[DFT-r2SCAN] amorphous In-Zn mixed oxide with a molar In-to-Zn ratio of 2:1, O atom (bonded to 4 In; 3.00 Å from the defect) at interstitial H (charge -1; as H on metal; nearest metals Zn at 2.0 Å, In at 2.0 Å, Zn at 2.0 Å, Zn at 2.3 Å and Zn at 3.1 Å) (remark: not checked against measurements; a learned potential made the glass; it may ionize in a larger cell; usually not the lowest form at this charge; without the cell's charged background, about 0.2 eV higher per unit of positive charge; with the core hole its sign may differ): initial-state ΔBE(O 1s) vs. the O mean in the defect-free film = -0.60 eV, ΔE_B(O 1s, initial state) with respect to the same site in the defect-free cell = -0.12 eV
[rev-vdW-DF2] α-cristobalite SiO2(101) with 4.9 single silanols per nm², band of the C-H stretch of CH bonded to two C and Mg (5 modes per cell) at the reacting site after the step O-SiMe3* + MgCp2 → O-Mg(C5H5)* + Si(C5H5)Me3 (earlier: SiMe3(NMe2) binds at O-H and loses NMe2 as HNMe2), 1.6 nm² cell (remark: such values missed their lab check in r2SCAN+rVV10; the product may have lower forms): harmonic vibrational frequency (intensity-weighted average) = 3117 cm⁻¹
[r2SCAN with semicore states] amorphous In-Ga-Zn oxide (In:Ga:Zn = 1:4:1), In atom (bonded to 5 O at 2.04 to 2.27 Å), defect-free, quenched sample 7 (remark: such values missed their lab check, which had only other elements; a learned potential made the glass; the sign means little, as η is near 1): ¹¹⁵In nuclear quadrupole coupling constant (C_Q) = -109 MHz
[r2SCAN on HSE06 geometries] argutite (germanium oxide), Fe substituting for Ge (FeGe), charge 0, spin 1, about D2h symmetry, nucleus: O with 1 Fe at 1.88 Å and 2 Ge at 1.89 Å, 1.88 Å from the atom with the most spin, mean of 2 alike (remark: in a test radical the isotropic part was over 25% off the all-electron value): ¹⁷O isotropic hyperfine coupling constant = -1.70 MHz, A_dip(¹⁷O) (A∥ = A_iso + 2A_dip) = -3.58 MHz